We ran HSE06-D3(BJ)//r2SCAN+rVV10 with a CCSD(T) cluster correction on the reaction O-H* + SiH3(NSi2H6) → O-SiH2(NSi2H6)* + H2 (first ligand exchange) on α-cristobalite SiO2(101) surface with 4.9 single silanol groups/nm² (1.63 nm² supercell) (remark: not checked against measurements) and found that its adsorption energy before reaction (negative if bound) is -0.64 eV, its reaction energy (from the separated reactants to the separated products) is -1.60 eV and its reaction energy (from the separated reactants to the adsorbed products, before desorption) is -1.46 eV.
We ran rev-vdW-DF2//r2SCAN+rVV10 on the etch step (*Si)2(*SiI)SiI + I2(g) → (*Si)(*SiI)SiI2 + *SiI (I2 breaking the Si-Si back bond) on I-terminated Si(100)-(2×1) (one I per dimer atom) (1.18 nm² surface cell) (remark: not checked against measurements; includes the strain of a crowded layer) and found that its adsorption energy before reaction (negative if bound) is -0.35 eV.
We ran r2SCAN+rVV10 on the etch step (*Si)2(*SiH)GeH + H2O(g) → (*Si)(*SiH)GeH(OH) + *SiH (H2O breaking the Ge-Si back bond) on Si0.5Ge0.5(100)-(2×1) surface, each dimer atom capped by one H (bonded neighbors of one Ge in the initial state: H (1.54 Å), Si (2.40 Å), Si (2.41 Å), Si (2.44 Å), lateral cell area 1.22 nm²) (remark: not checked against measurements; one random arrangement of the alloy) and found that its adsorption energy before reaction (negative if bound) is -0.25 eV and its reaction energy (from the separated reactants to the product) is 0.64 eV.
We ran HSE06-D3(BJ)//r2SCAN+rVV10 on the reaction N-H* + Ti(OiPr)4 → N-Ti(OiPr)3* + iPrOH (first ligand exchange) on (0001) surface of β-Si3N4 covered by 6.0 NH2 and 6.0 NH per nm² (1.50 nm² surface cell) (remark: not checked against measurements) and found that its adsorption energy before reaction (negative if bound) is -1.08 eV, its reaction energy (from the separated reactants to the separated products) is -0.16 eV, its reaction energy (from the separated reactants to the separated products, at the best site found) is -0.28 eV, its reaction energy (from the separated reactants to the adsorbed products, before desorption) is -0.57 eV and its desorption energy of the gaseous product is 0.41 eV.